With r2SCAN meta-GGA, we obtain for Ge5 Si5 Sn6 (No. 156) (-1% biaxial strain in the (0001) plane) an energy relative to the unstrained cell of 2.754 meV/atom and a mean in-plane stress, positive in tension of -1.577 GPa. Calculations on C4HClN2S2 (P21/c) with rVV10 yield a lowest optical phonon at the zone centre (negative if imaginary) of 28.95 cm⁻¹. With r2SCAN meta-GGA, we obtain for Nb3 Ru1 (No. 11) a mean distance from the Nb site to its 12 nearest neighbours of 2.939 Å. Calculations on MnCoNbSi2 (I-4m2) with MACE-MPA-0 (machine-learned potential) (remark: not the ground state) yield a lowest optical phonon at the zone centre (negative if imaginary) of 121.1 cm⁻¹. Calculations on Mo1 Nb1 S4 (No. 164) (on the lattice of NbMoSe4) with r2SCAN-L yield a density of states within about 0.4 eV of the Fermi level of 0.399 states/eV per atom. Calculations on dititanium trisulfide (Ti2S3) (No. 148) (+1.5% uniaxial strain along [11-20]) with GGA-PBEsol yield a volume of 17 Å³ per atom. With GGA-PBEsol, we obtain for Ca1 F1 O1 (No. 12) (remark: doubtful) a hole mass (harmonic mean over directions) of 7.683 m_e. With WC, we obtain for Cu4 Pd1 Sn1 (No. 216) a density of states within about 0.2 eV of the Fermi level of 0.478 states/eV per atom. With sX-LDA, we obtain for ScHfNO2 (I212121) (+2% biaxial strain in the (001) plane) a calculated band gap of 3.1 eV. Calculations on Ag3 Sc3 Te8 V1 (No. 166) (at 1.5 GPa) with PET-OMat-S (machine-learned potential) yield a volume of 27 Å³ per atom. Calculations on Pd1 Sc1 Sn1 (No. 189) (-1% uniaxial strain along [0001]) with LAK yield a density of states within about 0.2 eV of the Fermi level of 0.304 states/eV per atom. With r2SCAN meta-GGA, we obtain for As1 Pd1 S4 V2 (No. 149) a formation energy of -0.8 eV per atom.